Calculated properties

Q: What does HSE06 give for C_i near SiO<sub>2</sub> on polar-face 4H-SiC (model 3) (0.9 Å into the amorphous SiO2 from interface 1, the Si face, (0001), of 4H-SiC against SiO2, bonded to 1 C + 1 H at charge +2, bonded to 1 C + 1 H + 1 Si at charge -2) (remark: one site in one model; one charge is only metastable; the defect moves or rebonds away from this site; this method missed its lab check)?
A: The defect level (-1/-2) above E<sub>V</sub> of a-SiO<sub>2</sub> is 6.36 eV and the energy from the -1/-2 transition level up to the amorphous SiO<sub>2</sub> CBM is 1.11 eV.

Q: What does r2SCAN+rVV10 give for the reaction In-O-H* + AlMe3 → In-O-AlMe2* + CH4 (next cycle's ligand exchange; following O-H* + InMe3 → O-InMe2* + CH4 and then O-InMe2* + H2O → O-InMe(OH)* + CH4 and then O-InMe(OH)* + H2O → O-In(OH)2* + CH4; the grafted In is bonded to one O and one OH of the surface) on α-cristobalite SiO<sub>2</sub>(101) at a hydroxyl coverage of 4.9 nm⁻² (one OH per silanol Si) (calculated in a cell of 1.63 square nanometers) (remark: the starting surface has a lower form)?
A: The newly formed Al–O bond distance in the final state is 1.74 Å.

Q: What does RPBE on r2SCAN geometries give for Au on Hf's site in HfC (Fm-3m) (remark: not checked against measurements)?
A: The solution energy of Au relative to bulk Au and bulk Hf is 7.01 eV.

Q: What does PBEsol (partly with r2SCAN force constants) + T-matrix and Boltzmann transport give for Nb<sub>Si</sub> in 4H-SiC (-1 charge state with 2 unpaired electrons, at the Si k site of the 4H polytype, orientationally averaged, excluding scattering by free carriers) (remark: the same calculation in r2SCAN missed its lab check on dopants that give free carriers; the defect's scattering is probably a little low; leaves out scattering by the defect's spin or reorientation; rough, as its electronic state depends on the k-points; sensitive to a small gap between the defect's levels)?
A: The defect density threshold for 10% suppression of κ<sub>ph</sub> at T = 300 K is 1.2e+18 per cm³ and the defect density threshold for 50% suppression of κ<sub>ph</sub> at T = 300 K is 3.6e+19 per cm³.

Q: What does ωB97X-D3(BJ) give for gaseous MoCp2Cl?
A: The μ is 4.37 D.

Task: estimate the G0W0@ωB97X-D3(BJ)//ωB97X-D3(BJ) result for gaseous PHF (name: fluorohydridophosphorus) (remark: not checked against measurements).
Answer: binding energy of occupied level 1 counted down from the HOMO, degenerate levels counted once 9.5 eV, binding energy of occupied level 2 counted down from the HOMO, degenerate levels counted once 11.4 eV, binding energy of occupied level 3 counted down from the HOMO, degenerate levels counted once 11.9 eV, binding energy of occupied level 4 counted down from the HOMO, degenerate levels counted once 16.1 eV, binding energy of occupied level 5 counted down from the HOMO, degenerate levels counted once 16.1 eV and binding energy of occupied level 6 counted down from the HOMO, degenerate levels counted once 16.8 eV

Task: estimate the PBEsol on HSE06 geometries result for Be<sub>Al</sub> in w-AlN (charge 0, spin 1/2, about C3v symmetry, nucleus: Al with 4 N at 1.89 to 1.90 Å, 2.83 Å from the atom with the most spin).
Answer: ²⁷Al C<sub>Q</sub> 1.66 MHz and net unpaired spin inside the atomic Voronoi polyhedron -0.001 electrons

Q: What does rev-vdW-DF2 give for the band of the Ti-N stretch of N bonded to two C and Ti (one mode per cell) at the reacting site after the step Ti(NMe2)4 → Ti(NMe2)3* + NMe2* on clean Ru(0001) (cell covering 1.0 square nanometres) (remark: not checked against measurements; the product may have lower forms)?
A: The integrated IR absorption intensity per cell, polarised along the surface normal is 11 km/mol.

Task: estimate the transition-state theory on r2SCAN+rVV10 result for the reaction Ge-Se + HCl → Ge-Cl + H-Se of one molecule with one Ge-Se bond in vitreous GeSe<sub>2</sub> (attack at the Ge of one GeSe4 unit, 2.4 Å bond picked for low final-state energy, leaving Se shared by 2 Ge with a bridging angle of 79°) (remark: not checked against measurements; a learned potential made the glass; may be several orders of magnitude too high; the highest of 3 saddles; no tunnelling or back reaction).
Answer: log10 of the rate constant in s⁻¹ from the pre-reaction complex at 25 °C -2.0 and log10 per-bond rate (s⁻¹, equilibrated with 1 bar of gas, 25 °C) -2.1

Task: estimate the r²SCAN result for O interstitial near the SiO<sub>2</sub>/Si<sub>3</sub>N<sub>4</sub> interface (1.5 Å into amorphous Si<sub>3</sub>N<sub>4</sub> from interface 2, bonded to 3 Si at charge +2 and to 2 Si at charge -2, E<sub>F</sub> at the VBM of amorphous Si<sub>3</sub>N<sub>4</sub>, O<sub>2</sub> molecule reference) (remark: one site in one model; not checked against measurements).
Answer: ΔH<sub>f</sub> (q = 0) -0.15 eV

Q: What does PBEsol ΔSCF on r2SCAN+rVV10 geometries give for a surface O atom (bonded to 4 La; 0.9 Å below the adsorbate-free surface's top heavy atom) beside reacted HBr (split into Br (on La) and H (on O)) on bare hexagonal La<sub>2</sub>O<sub>3</sub>(0001) surface (at a coverage of 0.83/nm²) (remark: its lab check passed, but had no case like this; the substrate's O line converged slowly; other products may be lower; a little less sure, as it converged slowly)?
A: The XPS chemical shift of O 1s from the substrate component is -0.15 eV.

Q: What does rev-vdW-DF2 give for the band of the rock of CH3 bonded to Si (mixed with the rock of CH3 bonded to Mo and Si; the higher in wavenumber of 2 such; one mode per cell) at the reacting site after the step SiMe3(NMe2) → SiMe3* + NMe2* on clean Mo(110) (cell covering 1.1 square nanometres) (remark: such values missed their lab check in r2SCAN+rVV10; the product may have lower forms)?
A: The harmonic frequency is 800 cm-1.

Q: What does LAK with a full core hole on r2SCAN geometries give for an O atom (neighbours Ga at 1.82 Å (which has 4 O), Zn at 2.00 Å (4 O), In at 2.12 Å (6 O)) in amorphous In-Ga-Zn-O (In:Ga:Zn = 1:4:1) (quenched structure 6, no defects, broadening of 1 eV, energy axis shifted so the ZnO peak matches experiment) (remark: such values missed their lab check; a learned potential made the glass)?
A: The O K-edge absorption onset at a cross section of 0.25 Mb is 531.50 eV, the spectral centroid E<sub>c</sub> of the oxygen K-edge absorption in the range 528 to 548 eV is 538.52 eV, the O K-edge XANES peak energy (peak 1 of 3) is 534.1 eV, the hν at the 2nd of 3 O K-edge absorption maxima is 538.0 eV and the energy of the 3rd of 3 peaks in the O K-edge XAS spectrum is 545.3 eV.

Q: What does HSE06 on r2SCAN geometries give for an In atom (with a share of the trapped electrons; neighbours O at 2.09, 2.13 and 2.16 Å; nearest metal In at 2.85 Å; 2.69 Å from the defect) at interstitial H (charge -1; as a hydroxyl; nearest metals Ga at 2.4 Å, In at 2.7 Å, In at 2.7 Å, In at 2.9 Å and In at 3.1 Å) in amorphous In-Ga-Zn-O (In:Ga:Zn = 4:1:1) (remark: such values missed their lab check, which had only other elements; a learned potential made the glass; metals trap two of the electrons, and in HSE06 such forms are almost never as stable as charge +1; includes a lasting rearrangement of the glass)?
A: The ¹¹⁵In C_Q is -335 MHz and the EFG tensor asymmetry is 0.57.

Q: What does LC-ωPBE-D3(BJ)/SMD//B3LYP-D4 give for aqueous Si-N bond scission in Si(NH<sub>2</sub>)<sub>2</sub>F-N(SiH<sub>3</sub>)<sub>2</sub> (a cluster representing silicon nitride) by H<sub>3</sub>PO<sub>4</sub> in the presence of H<sub>3</sub>O⁺ (associative mechanism, 3 additional explicit waters, preformed etchant complex at 1 mol/L) (remark: this method missed its lab check; in ωB97M-V/SMD it lies below a neighboring minimum, so is no barrier from that side)?
A: The TS4 Gibbs energy ΔG referenced to the separate reactants at 25 °C (transfer of hydrogen) is -96.7 kJ/mol.

Task: estimate the r2SCAN+rVV10 result for layered hexagonal (held flat) AlN with Be on 16.7% of the cation sites and Sn on 16.7% of the cation sites (stress-free, one quasi-random Al32Be8Sn8N48 cell).
Answer: effective coordination number around Al 4.0, average bond length l<sub>av</sub> of Al 1.919 Å, effective coordination number around Be 3.1, average bond length l<sub>av</sub> of Be 1.787 Å, effective coordination number around Sn 4.5 and average bond length l<sub>av</sub> of Sn 2.065 Å

Q: What does HSE06 ΔSCF on r2SCAN+rVV10 geometries give for an O atom (bonded to C, and to Al of the surface) of intact adsorbed acetylacetone (enol) on α-Al<sub>2</sub>O<sub>3</sub> with a hydroxylated (1-102) facet carrying terminal OH at 4.1 nm⁻² and bridged OH at 4.1 nm⁻² (at a coverage of 0.82/nm²) (remark: not checked against measurements; at best metastable, as a reacted form is lower)?
A: The O 1s XPS chemical shift from O bound to C in gas-phase acetylacetone (Hacac) is 0.03 eV.

Q: What does RPBE give for argon at the commensurate interface between Cu(111) and the Ta-terminated (0001) surface of trigonal Ta<sub>2</sub>N (0.72 nm² of interface per solute atom, surface cell ratio 13:9, relative rotation 13.9°, residual Ta<sub>2</sub>N strain -1.2% / -1.2%) (remark: the same calculation in r2SCAN missed its lab check; an idealized interface, with no sites tried inside the Ta2N; the conductor would break within itself first)?
A: The Rice-Wang change in cleavage work per impurity atom (negative when embrittling), impurity left on the Cu side of the cleaved interface is -5.24 eV.

Q: What does r2SCAN ΔSCF give for the O atom (of those within 4 Å) whose 1s level changes most at an O vacancy holding one H (charge -1; with two electrons trapped on metals) in amorphous ternary oxide containing indium and gallium in a mole ratio of 3 to 1 (remark: not checked against measurements; a learned potential made the glass; most sites may ionize in a larger cell; some sites aren't minima in HSE06; some sites include a lasting rearrangement of the glass; most sites are probably less stable than at charge +1)?
A: The 1σ scatter in ΔE<sub>B</sub>(O 1s) over 18 sites is 0.42 eV.

Q: What does RPBE on r2SCAN geometries give for an additional indium atom in the amorphous Ru<sub>50</sub>Zr<sub>50</sub> matrix (initially placed in the largest voids and relaxed, averaged over sites) (remark: not checked against measurements; a learned potential made the glass; a lower path may be missing; some hops end in hardly any well)?
A: The saddle-point energy of the lowest-barrier hop relative to bulk In is 1.72 eV.

Task: estimate the LAK on r2SCAN geometries result for an O atom (bonded to 4 Zn at 1.88 to 2.05 Å) in amorphous ternary oxide containing gallium and zinc in a mole ratio of 1 to 5 (quenched structure 5, no defects) (remark: such values missed their lab check; a learned potential made the glass).
Answer: ¹⁷O quadrupolar coupling constant C_Q 2.68 MHz

Q: What does PBEsol give for InAs (indium arsenide) (F-43m) (relaxed [100] tensile loading at a fixed hydrostatic pressure of 8 GPa, with the pressurized crystal as the stress and strain reference) (remark: past the first instability in r2SCAN)?
A: The true tensile stress σ at ε = 20% is 12.6 GPa, the true tensile stress σ at ε = 22.5% is 13.6 GPa, the true tensile stress σ at ε = 25% is 14.2 GPa, the true tensile stress σ at ε = 26.5% is 14.5 GPa, the true tensile stress σ at ε = 27.5% is 14.4 GPa and the true tensile stress σ at ε = 28.7% is 13.9 GPa.

Task: estimate the rev-vdW-DF2 with HSE06 band edges result for Sc<sub>Al</sub> in yttrium aluminum garnet (Y<sub>3</sub>Al<sub>5</sub>O<sub>12</sub>) (Wyckoff 16a site with 6 O neighbours, mean distance 1.92 Å, chemical potentials set to the elemental phases) (remark: not checked against measurements).
Answer: E<sub>form</sub> (E<sub>F</sub> at midgap) -1.03 eV and lowest-formation-energy charge state at midgap 0.00 e

Q: What does PBEsol (partly with r2SCAN force constants) + T-matrix and Boltzmann transport give for Ga on Be's site in wurtzite BeO (P63mc) (charge -1, no free-carrier scattering, 1e20 defects/cm³) (remark: the same calculation in r2SCAN missed its lab check on dopants that give free carriers; the defect's scattering is probably a little low)?
A: The κ<sub>lat</sub> perpendicular to c at 300 K is 112 W/mK and the κ<sub>ph</sub>(300 K) along c is 123 W/mK.

Task: estimate the r²SCAN result for Sc<sub>Hf</sub> in hafnon (HfSiO<sub>4</sub>) (q = -1).
Answer: mean Bader charge per atom for 4 O atoms lying 2.1 Å from the defect center -1.49 e, mean Bader charge per atom for 4 O atoms lying 2.3 Å from the defect center -1.49 e, mean Bader charge per atom for 2 Si atoms lying 3.0 Å from the defect center 3.19 e, mean Bader charge per atom for 4 Hf atoms lying 3.6 Å from the defect center 2.73 e and QTAIM charge of a single Si atom 3.6 Å away from the defect centre 3.18 e

Q: What does PBEsol give for the band of the Ge-H stretch of GeH bonded to Ge and two Si (one mode per cell) at the reacting site after the step SiH2* → SiH* + H* (bridging neighbouring atoms of two dimers in one row (Ge and Ge)) on Ge-topped Si(001)-2×1 surface, otherwise adsorbate-free (cell covering 2.4 square nanometres) (remark: the product may have lower forms)?
A: The mean internuclear distance r of the bonds taking part in the stretch is 1.550 Å.

Q: What does HSE06-D3(BJ)//r2SCAN+rVV10 give for the reaction AsH2* → AsH* + H* (decomposition of an adsorbed fragment; the group's H moves to a surface P atom that is three or more bonds from its site, and its As atom bonds to a surface P atom that is three or more bonds from its site) at two bonded surface atoms (Ga-AsH2 and P-H) on otherwise adsorbate-free GaP(110) (calculated in a cell of 1.25 square nanometers) (remark: r2SCAN+rVV10 missed its lab check on barriers; its electronic state is in doubt; the saddle may be that of another motion)?
A: The energy barrier is 1.54 eV and the activation barrier for the reverse reaction is 0.02 eV.

Task: estimate the r²SCAN result for an O atom (bonded to 4 In; 2.91 Å from the defect) at interstitial H (charge +1; as a hydroxyl; nearest metals Ga at 2.5 Å, In at 2.6 Å, In at 2.6 Å, In at 2.9 Å and In at 3.1 Å) in amorphous In-Ga-Zn oxide (In:Ga:Zn = 5:1:3) (remark: not checked against measurements; a learned potential made the glass; without the cell's charged background, about 0.2 eV higher per unit of positive charge; with the core hole its sign may differ).
Answer: O 1s binding energy shift in the initial-state approximation, relative to the O mean in the pristine film 0.25 eV and initial-state O 1s core-level binding energy shift relative to the same atom in the defect-free structure 0.05 eV

Task: estimate the HISS result for B<sub>N</sub> in cubic BN (μ<sub>tot</sub>(q = +1) = 1 μB, μ<sub>tot</sub>(q = 0) = 2 μB) (remark: the spin is unsure; a lower electronic state was found; such values missed their lab check).
Answer: free-to-bound emission linewidth at 0 K (electron capture in charge state +1) 0.95 eV and spectral width of the emission at T = 0 K (h⁺ capture, initial q = 0) 0.55 eV

Task: estimate the ωB97X-D3(BJ) result for the gas-phase ligand-exchange product complex for Pt(acac)2 + BCl<sub>3</sub> → Pt(acac)Cl + BCl<sub>2</sub>OC(CH<sub>3</sub>)(CHC(CH<sub>3</sub>)(O)) (singlet; acac: acetylacetonate).
Answer: distance between the Pt and O atoms whose bond is broken in the reaction 3.29 Å, MBO of the Pt–O bond that breaks in the reaction 0.00, distance between the B and Cl atoms whose bond is broken in the reaction 4.02 Å, MBO of the B–Cl bond that breaks in the reaction 0.00, Pt–Cl distance (bond formed in the reaction) 2.28 Å and Mayer bond order of the Pt–Cl bond formed in the reaction 0.82

Task: estimate the harmonic transition-state theory on r2SCAN+rVV10//rev-vdW-DF2 result for the reaction Ta(N(CH3)2)2* → Ta(N(CH3)2)* + N(CH3)2* on Al-terminated Al3Ta(110) precovered with 17.2 Al per nm² (1.4 nm² of surface per periodic cell) (remark: the same calculation in rev-vdW-DF2 missed its lab check on clean surfaces' barriers; a lower path, on which other bonds change too, may exist).
Answer: log10(k<sub>f</sub>/s⁻¹) at 200 °C 2.9, log10(k<sub>f</sub>/s⁻¹) at 300 °C 4.7 and log10(k<sub>f</sub>/s⁻¹) at 400 °C 6.0

Q: What does r2SCAN on a learned potential's geometries give for an extra Ar atom in amorphous Ta4N5 (mean over cells) (remark: a learned potential made the glass; too high, as those sites weren't relaxed in DFT)?
A: The median relative site energy vs. the most stable site, other sites only is 5.02 eV.